{"compound": "HfSn2S5Se", "space_group": "Cm", "method": "PET-MAD-S 1.6+D3(BJ) (machine-learned potential)", "volume [Å³/atom]": 23.4}
{"compound": "SrScAs (strontium scandium arsenide)", "space_group": "No. 129", "system": "neutral Sc vacancy defect, 48-atom cell, from the pure elements", "method": "PBEsol", "formation energy [eV]": 0.99}
{"compound": "Ti2Cr2CuTe8 (titanium chromium copper telluride)", "space_group": "No. 44", "method": "r2SCAN", "volume [Å³/atom]": 26.8}
{"compound": "Ga6Al2NP7", "space_group": "No. 8", "system": "neutral Al interstitial, 48-atom cell, from the pure elements", "method": "LDA", "remark": "doubtful: it includes the strain energy of another functional's geometry", "formation energy [eV]": 3.12}